According to PBEsol+SOC, the (001) surface of Fe2Co3Pt4 (C2/m) (7.5 Å film) has a DOS within ~0.2 eV of EF of 1.153 states/eV per atom, a largest local magnetic moment (spin contribution) of 2.838 μB and a maximum on-site orbital magnetic moment (absolute value) of 0.110 μB.
According to r2SCAN, the (311) surface of NbIr3 (Pm-3m) (7.0 Å film) has a DOS within ~0.2 eV of EF of 0.916 states/eV per atom.
According to MS-PBEl, Hf2ZrTiN2 (Amm2) has a DOS within ~0.2 eV of EF of 0.432 states/eV per atom.
At the HISS level, the (11-20) surface of Ba2Pt6SiAs (R-3m) (10.0 Å film) shows a DOS within ~0.2 eV of EF of 0.236 states/eV per atom.
According to PBEsol, the (101) surface of Ir3Co4 (I4/mmm) (7.9 Å thick film) has a DOS within ~0.2 eV of EF of 1.486 states/eV per atom, a spin polarization near EF of -19.36 % and a largest local magnetic moment (spin contribution) of 1.811 μB.
According to HSE06, the (100) surface of La2Au2Ga (P4/mbm) (15.7 Å thick film) has a DOS within ~0.2 eV of EF of 0.660 states/eV per atom.
At the PBEsol level, the (111) surface of Fe (Fm-3m) (9.8 Å thick film) (remark: doubtful) shows a DOS within ~0.2 eV of EF of 1.603 states/eV per atom, a spin polarization near EF of 14.41 % and a largest local magnetic moment (spin contribution) of 1.231 μB.
According to LDA, the (100) surface of BaIrSnGe (P4/nmm) (4.2 Å thick film) (remark: doubtful) has a DOS within ~0.2 eV of EF of 0.494 states/eV per atom.
At the HSE06 level, the (010) surface of Sr2Ag2Ge (C2/c) (8.9 Å thick film) shows a DOS within ~0.2 eV of EF of 0.360 states/eV per atom.
At the HSE06 level, a film, in (100) orientation, of Au3CuIn (roughly 8 angstroms thick, using the ordered phase's crystallographic axes) shows a DOS within ~0.2 eV of EF of 0.277 states/eV per atom.
According to PBEsol, the (11-20) surface of HfTa3C2As2 (P3m1) (5.0 Å thick film) has a DOS within ~0.2 eV of EF of 0.539 states/eV per atom.
At the HSE06 level, the (11-20) surface of TiNb3CN3 (R3m) (4.6 Å thick film) shows a DOS within ~0.2 eV of EF of 0.428 states/eV per atom.